First-principles data

| formula | system | theory | remark | result |
|---|---|---|---|---|
| Ge-substituted BAs (F-43m, 1.56% Ge occupancy on the As site, 5.7×10²⁰ cm⁻³) | periodically doped with neutral impurities, r2SCAN cell parameters from before doping, excluding SOC | LAK on r2SCAN geometries | not checked against measurements | distance of EF below the VB edge 0.241 eV; EC − EF 1.903 eV |
| Be-substituted SiGe (F-43m, 3.12% Be occupancy on the Si site, 7.3×10²⁰ cm⁻³) | chemically ordered alloy, periodic neutral impurities, r2SCAN lattice of the undoped host, spin-orbit coupling neglected | LAK on r2SCAN geometries | not checked against measurements | distance of EF below the VB edge 0.408 eV; EC − EF 1.422 eV |
| diamond (Fd-3m structure) in which boron substitutes for 0.781% of the carbon atoms (1.4×10²¹ impurities per cubic centimeter) | periodically doped with neutral impurities, r2SCAN cell parameters from before doping, excluding SOC | HSE06 on r2SCAN geometries | not checked against measurements | Fermi level depth below the valence band maximum (undoped host, rigid-band approximation, same hole concentration) 0.341 eV; density of states at the Fermi energy for a rigid-band model of the pristine host with equal hole density 6.2e+21 per eV per cm³ |
| GaP (F-43m) with C on 6.25% of the P sites (1.5×10²¹ cm⁻³) | periodic array of neutral dopants, at the undoped r2SCAN lattice, no spin-orbit coupling | TASK on r2SCAN geometries | not checked against measurements | E_VBM − EF of the pure host at equal hole concentration with a homogeneous compensating background charge 0.353 eV |
| P-substituted ZnSe (F-43m, 1.56% P occupancy on the Se site, 3.4×10²⁰ cm⁻³) | periodically doped with neutral impurities, r2SCAN cell parameters from before doping, excluding SOC | r2SCAN meta-GGA | not checked against measurements | E_VBM − EF of the pure host at equal hole concentration with a homogeneous compensating background charge 0.091 eV |
| InSb (F-43m) with Be on 3.12% of the In sites (4.5×10²⁰ cm⁻³) | periodic array of neutral dopants, at the undoped r2SCAN+rVV10 lattice, no spin-orbit coupling | r2SCAN meta-GGA | not checked against measurements | E_VBM − EF of the pure host at equal hole concentration with a homogeneous compensating background charge 0.199 eV |
| γ-InSe:Cd (R3m) with 6.25% of In replaced by Cd (1.1 × 10^21 cm^-3) | 3D bulk layered phase, charge-neutral ordered dopants, site bonded to 3 Se and 1 In, lower half of its layer along z, undoped r2SCAN+rVV10 cell, 3m dopant site, no spin-orbit | TASK on r2SCAN+rVV10 geometries | not checked against measurements; another form is close in energy, and other methods may prefer it | distance of EF below the VB edge 0.357 eV; EC − EF 1.750 eV |
| AlAs (F-43m) with Be on 6.25% of the Al sites (1.4×10²¹ cm⁻³) | periodic array of neutral dopants, at the undoped r2SCAN lattice, no spin-orbit coupling | r2SCAN meta-GGA | not checked against measurements | Fermi level depth below the valence band maximum (undoped host, rigid-band approximation, same hole concentration) 0.228 eV; density of states at the Fermi energy for a rigid-band model of the pristine host with equal hole density 9e+21 per eV per cm³ |
| C-substituted AlP (F-43m, 1.56% C occupancy on the P site, 3.8×10²⁰ cm⁻³) | periodically doped with neutral impurities, r2SCAN cell parameters from before doping, excluding SOC | r2SCAN meta-GGA | not checked against measurements | distance of EF below the VB edge 0.077 eV; EC − EF 2.001 eV |
| heavily B-doped Si3Ge (P-4m2) with 1.04% substitution on the Si sublattice (3.8×10²⁰ cm⁻³) | ordered alloy, neutral-dopant supercell, site adjacent to 4 Si atoms, cell held at the pristine r2SCAN lattice, -42m point symmetry at the site, spin-orbit coupling omitted | HSE06 on r2SCAN geometries | not checked against measurements; another form is close in energy, and other methods may prefer it | Fermi level depth below the valence band maximum (undoped host, rigid-band approximation, same hole concentration) 0.180 eV; density of states at the Fermi energy for a rigid-band model of the pristine host with equal hole density 3.4e+21 per eV per cm³ |
| Hg-substituted InP (F-43m, 3.12% Hg occupancy on the In site, 6.1×10²⁰ cm⁻³) | neutral dopants in a periodic supercell, lattice constants fixed at the undoped r2SCAN+rVV10 values, without SOC | LAK on r2SCAN geometries | not checked against measurements | E_VBM − EF of the pure host at equal hole concentration with a homogeneous compensating background charge 0.165 eV |
| 2H-WS2:N (P63/mmc, [N] = 3.7×10²⁰ cm⁻³, 1% of S sites) | bulk layered material, ordered neutral dopants, lattice constants fixed at pristine r2SCAN+rVV10 values, SOC neglected | TASK on r2SCAN+rVV10 geometries | not checked against measurements | Fermi level depth below the valence band maximum (undoped host, rigid-band approximation, same hole concentration) 0.280 eV; density of states at the Fermi energy for a rigid-band model of the pristine host with equal hole density 2e+21 per eV per cm³ |